Simulation summary

The reaction O-[C5H13O2Si]* + MoOCl4 → O-MoCl4(O[C5H13O2Si])* at a full inhibitor layer of trimethoxy(propyl)silane (bound by Si(nPr)(OMe)3 + H* → SiC5H13O2* + CH4O; 2.8 per nm²), less one molecule per cell, on a-SiO2 (4.1 OH/nm²) (A = 1.45 nm², P = 10 Pa) was studied in transition-state theory on HSE06-D3(BJ)//r²SCAN+rVV10 (remark: not checked against measurements; an unconfirmed saddle; one patch of a glass that a learned potential made; the slab has a lower form; with estimated vibrations), where its base-10 logarithm of the unimolecular rate constant from the adsorbed state in s⁻¹ at 400 °C equals -8.6.
H3PO4-induced Si-Br cleavage in Si(SiH3)3-Br (halogen-etched Si cluster model, aqueous) (3 extra explicit H2O, [etchant] = 1 M, associative pathway) was studied in B3LYP-D4/C-PCM (remark: this method missed its lab check; rough, as its top isn't a saddle), where its free energy rise between the two structures that determine the ωB97M-V barrier (25 °C) equals 47.9 kJ/mol.
Ni3Sn (Pmmn) (r2SCAN structure, axes a < c < b) was studied in r²SCAN+SOC, where its Sharvin conductance per unit area through the (111) plane equals 0.744 ×10¹⁵ S/m².
Within ωB97X-D3(BJ), gaseous TeMe(vinyl)⁺ (doublet, cation of: methyl(vinyl)tellurium) is found to have a shortest central atom–ligand distance d(Te–C) of 2.037 angstrom, a longest centre–ligand distance r_max(Te–C) of 2.103 angstrom and a θ(C–Te–C) of 97 °.
A C atom (in C2H5S; bonded to 2 H, C and S) of the adsorbed product of the step OH* + EtSH → SEt* + H2O on OH-terminated m-ZrO2(-111) (4.5 bridging OH nm⁻²) (surface coverage 0.75 nm⁻²) was studied in r²SCAN ΔSCF on r²SCAN+rVV10 geometries (remark: not checked against measurements; the product may have lower forms), where its core-level C 1s binding-energy shift (relative to C bonded to 2 H, C and S in gaseous EtSH) equals -2.19 eV, its initial-state part of the C 1s shift (relative to C bonded to 2 H, C and S in gaseous EtSH) equals -0.59 eV and its final-state (screening) part of the C 1s shift (relative to C bonded to 2 H, C and S in gaseous EtSH) equals -1.60 eV.
Within r²SCAN on r²SCAN+rVV10 geometries, an N atom (in C9H17HfN2; bonded to 2 C and Hf; one of 2 alike) of the adsorbed product of the step Si-H* + HfCp(NMe2)3 → Si-Hf(C5H5)(NMe2)2* + HNMe2 on H-terminated Si(100)-(2×1) (one H per dimer atom) (surface coverage 0.85 nm⁻²) (remark: the product may have lower forms) is found to have an initial-state Bader charge of N (no core hole) of -1.30 e, a Q_Bader of N (final state, incl. core-hole charge) of -1.21 e, an adsorbate's uptake of Bader electrons in response to core ionisation (overstates the charge transfer) of 0.20 and a spread of the N 1s initial-state shifts across like atoms (highest minus lowest) of 0.17 eV.
Within PBEsol, P randomly substituted for Ru in Ru (P63/mmc) (concentration of 3.1 per 100 host sites) is found to have a Fermi-level DOS per atom of 0.79 states/(eV atom).
Within harmonic transition-state theory on RPBE//rev-vdW-DF2, the reaction TaHCl4* + H* → TaCl4* + H2* on Al-terminated Al3Ta(110) (remark: the program warned about an electronic state) is found to have a log10 of the reverse reaction rate per site in s⁻¹ at unit coverages and 300 °C of -0.9.
NbPd2 (Immm) (r2SCAN structure, axes a < b < c) was studied in PBEsol, where its Sharvin conductance per unit area through the (111) plane equals 1.02 ×10¹⁵ S/m².
a free-standing (001) film of 6 cation layers cut from anatase (I41/amd) TiO2 (2×2 cell, with 3 × (O replaced by 2 F) on each face per 57 Å² cell) was studied in r²SCAN on r²SCAN+rVV10 geometries (remark: not checked against measurements; these methods wrongly put other TiO2 phases below rutile), where its energy relative to the bulk rutile (P42/mnm) phase and free HF and H2O at 0 K equals -181.5 meV per cation and its ΔE_bulk of the parent crystal vs. rutile (P42/mnm) equals -42.5 meV per cation.
Within r²SCAN+rVV10, one NO molecule in Si46N32C26H28 model of a-SiCN:H at 21 at% H (lowest-energy interstitial site of one cell, centre 2.41 Å from the nearest pristine host atom, shortest contact with the host O···H 2.35 Å, static configuration) (remark: the glass is a bond-switching model; the search can miss sites where the gas takes an electron or reacts; for the intact gas, which may also react with the glass) is found to have a harmonic vibrational frequency of the guest's highest mode with the glass atoms frozen of 1900 cm^-1, a 2nd highest harmonic vibrational wavenumber of the guest in the rigid glass of 170 cm^-1, a harmonic vibrational frequency of the guest's 3rd highest mode with the glass atoms frozen of 140 cm^-1, a rigid-host harmonic frequency ω of guest mode 4 (in descending order of frequency) of 110 cm^-1, a rigid-host harmonic frequency ω of guest mode 5 (in descending order of frequency) of 80 cm^-1 and a rigid-host harmonic frequency ω of guest mode 6 (in descending order of frequency) of 60 cm^-1.
Within r²SCAN with HSE06 band edges, B on P's site in zinc-blende AlP (F-43m) is found to have a zero-phonon line energy E_ZPL for capture of a hole by the defect with charge -2 of 1.46 eV, a reorganisation energy λ for hole capture by a centre of charge -2 of 0.35 eV, a mean phonon energy E_ph for capture of a hole by the -2 charge state of 41 meV, a lower bound on the Huang–Rhys factor S for hole capture in charge state -2 of 8.5, a classical barrier for nonradiative hole capture in charge state -2 of 0.90 eV and a photoluminescence linewidth at room temperature for recombination of a valence-band hole with the defect in charge state -2 of 0.34 eV.
Within LAK on r²SCAN geometries, InGaZnO4 (space group R3m) doped with 3.1×10²¹ cm⁻³ Sb on 25% of the Ga sites (crystal with separate Ga and Zn layers, neutral dopants in a periodic supercell, undoped r2SCAN lattice parameters, without SOC) (remark: not checked against measurements) is found to have a ΔE_V on doping (host-core aligned) of 0.016 eV, a VBM spectral weight of 86 % and a Sb share of the VB edge of 0.3 %.
Substitutional F on the As site (F(As)) in zinc blende AlAs (F relaxes away from the ideal site, net defect charge +2, phonon scattering by carriers not included) was studied in PBEsol (partly with r²SCAN force constants) + T-matrix and Boltzmann transport (remark: the same calculation in r2SCAN missed its lab check on dopants that give free carriers; the defect's scattering is probably a little low), where its defect concentration for a 10% reduction in lattice thermal conductivity at room temperature equals 2.6e+18 cm⁻³ and its defect concentration for a 50% reduction in lattice thermal conductivity at room temperature equals 3.2e+19 cm⁻³.
Within r2SCAN, polar orthorhombic (Pca21) ZrO2 with Yb on 12.5% of the cation sites and compensating vacancies on 3.12% of the O sites (stress-free, one quasi-random Zr28Yb4O62 cell) (remark: linear only in small fields) is found to have an ε_r^S (static, mean) of 30.1, a low-frequency dielectric constant along [100], the long axis, at constant strain of 22.8, an ε_b at fixed strain (static) of 27.7 and a clamped static relative permittivity along the polar axis c of 39.8.
the gas-phase dissociation WCpH⁺ → WH⁺ + Cp was studied in ωB97M-V//ωB97X-D3(BJ) (remark: not checked against measurements), where its dissociation energy D_0 equals 5.74 eV.